tetragonal NiY4Zn3 (P4/mmm) was studied in r2SCAN, where its mean Bader atomic volume of yttrium equals 17.1 Å³, its mean Bader atomic volume of nickel equals 25.0 Å³ and its mean Bader atomic volume of zinc equals 26.7 Å³.

Within r2SCAN+U, orthorhombic Ca2Cu2GaLaO7 (Ima2) is found to have a mean Bader atomic volume of calcium of 12.3 Å³, a mean Bader atomic volume of lanthanum of 17.1 Å³, a mean Bader atomic volume of copper of 10.0 Å³, a mean Bader atomic volume of gallium of 9.2 Å³ and a mean Bader atomic volume of oxygen of 13.7 Å³.

Within r2SCAN+rVV10, monoclinic Au2SnTe (P2_1/m) is found to have a mean Bader atomic volume of gold of 23.5 Å³, a mean Bader atomic volume of tin of 20.6 Å³ and a mean Bader atomic volume of tellurium of 27.5 Å³.

hexagonal Mn3SnZr2 (P6_3/mmc) was studied in r2SCAN, where its mean Bader atomic volume of zirconium equals 17.3 Å³, its mean Bader atomic volume of manganese equals 17.1 Å³ and its mean Bader atomic volume of tin equals 24.6 Å³.

rhombohedral Ca2Ni15Zn2 (R-3m) was studied in r2SCAN, where its mean Bader atomic volume of calcium equals 12.2 Å³, its mean Bader atomic volume of nickel equals 12.7 Å³ and its mean Bader atomic volume of zinc equals 11.6 Å³.

orthorhombic HfPTa (Pnma) was studied in r2SCAN, where its mean Bader atomic volume of hafnium equals 14.3 Å³, its mean Bader atomic volume of tantalum equals 16.7 Å³ and its mean Bader atomic volume of phosphorus equals 18.8 Å³.

monoclinic BCaPd3 (P2_1/m) was studied in r2SCAN, where its mean Bader atomic volume of calcium equals 12.2 Å³, its mean Bader atomic volume of palladium equals 19.4 Å³ and its mean Bader atomic volume of boron equals 7.6 Å³.

hexagonal B4MnTi (P6/mmm) was studied in r2SCAN, where its mean Bader atomic volume of titanium equals 8.2 Å³, its mean Bader atomic volume of manganese equals 8.6 Å³ and its mean Bader atomic volume of boron equals 8.1 Å³.

Within r2SCAN+rVV10, moctezumite (O8PbTe2U) is found to have a mean Bader atomic volume of lead of 22.0 Å³, a mean Bader atomic volume of uranium of 14.1 Å³, a mean Bader atomic volume of tellurium of 17.2 Å³ and a mean Bader atomic volume of oxygen of 14.3 Å³.

Within r2SCAN, orthorhombic Ca2IrZn (Amm2) is found to have a mean Bader atomic volume of calcium of 15.3 Å³, a mean Bader atomic volume of iridium of 38.1 Å³ and a mean Bader atomic volume of zinc of 26.6 Å³.

tetragonal Ga8Mg2Ni (P4/mmm) was studied in r2SCAN, where its mean Bader atomic volume of magnesium equals 6.0 Å³, its mean Bader atomic volume of nickel equals 14.1 Å³ and its mean Bader atomic volume of gallium equals 19.8 Å³.

Within r2SCAN, monoclinic Ba2Cd2Cu2S5 (C2/m) is found to have a mean Bader atomic volume of barium of 25.8 Å³, a mean Bader atomic volume of copper of 15.4 Å³, a mean Bader atomic volume of cadmium of 18.6 Å³ and a mean Bader atomic volume of sulfur of 27.0 Å³.

Within r2SCAN, monoclinic Ba4CGaN5 (P2_1/c) is found to have a mean Bader atomic volume of barium of 25.6 Å³, a mean Bader atomic volume of gallium of 13.6 Å³, a mean Bader atomic volume of carbon of 6.8 Å³ and a mean Bader atomic volume of nitrogen of 18.8 Å³.

orthorhombic Fe4Ge2Lu (Pnnm) was studied in r2SCAN, where its mean Bader atomic volume of lutetium equals 14.4 Å³, its mean Bader atomic volume of iron equals 12.8 Å³ and its mean Bader atomic volume of germanium equals 18.3 Å³.

Within r2SCAN, hexagonal CrGeNi (P-62m) is found to have a mean Bader atomic volume of chromium of 11.3 Å³, a mean Bader atomic volume of nickel of 12.6 Å³ and a mean Bader atomic volume of germanium of 16.1 Å³.

Within r2SCAN, hexagonal As3Sc10Sn3 (P-62m) is found to have a mean Bader atomic volume of scandium of 14.0 Å³, a mean Bader atomic volume of tin of 36.2 Å³ and a mean Bader atomic volume of arsenic of 31.5 Å³.

orthorhombic ErFeO3 (Pnma) was studied in r2SCAN+U, where its mean Bader atomic volume of erbium equals 12.2 Å³, its mean Bader atomic volume of iron equals 7.3 Å³ and its mean Bader atomic volume of oxygen equals 11.9 Å³.

monoclinic Au4PdZr (C2/m) was studied in r2SCAN, where its mean Bader atomic volume of zirconium equals 12.8 Å³, its mean Bader atomic volume of palladium equals 16.5 Å³ and its mean Bader atomic volume of gold equals 18.8 Å³.

tetragonal AgBi3Pd12 (P4/mmm) was studied in r2SCAN, where its mean Bader atomic volume of palladium equals 16.5 Å³, its mean Bader atomic volume of silver equals 15.5 Å³ and its mean Bader atomic volume of bismuth equals 18.5 Å³.

monoclinic Ca2INiO6 (P2_1/c) was studied in r2SCAN+U, where its mean Bader atomic volume of calcium equals 11.5 Å³, its mean Bader atomic volume of nickel equals 8.9 Å³, its mean Bader atomic volume of iodine equals 10.5 Å³ and its mean Bader atomic volume of oxygen equals 12.9 Å³.

triclinic C14H12N2O5 (P-1) was studied in r2SCAN+rVV10, where its mean Bader atomic volume of carbon equals 9.6 Å³, its mean Bader atomic volume of hydrogen equals 4.9 Å³, its mean Bader atomic volume of oxygen equals 16.3 Å³ and its mean Bader atomic volume of nitrogen equals 13.4 Å³.

Within r2SCAN+U, ilmenite-type MnO3Sn is found to have a mean Bader atomic volume of manganese of 10.4 Å³, a mean Bader atomic volume of tin of 10.2 Å³ and a mean Bader atomic volume of oxygen of 13.3 Å³.

Within r2SCAN+rVV10, C22H20N2O3 (P1) is found to have a mean Bader atomic volume of carbon of 10.5 Å³, a mean Bader atomic volume of hydrogen of 6.6 Å³, a mean Bader atomic volume of oxygen of 15.7 Å³ and a mean Bader atomic volume of nitrogen of 8.5 Å³.

μ-Co7Nb6 (R-3m) was studied in r2SCAN, where its mean Bader atomic volume of niobium equals 15.0 Å³ and its mean Bader atomic volume of cobalt equals 12.9 Å³.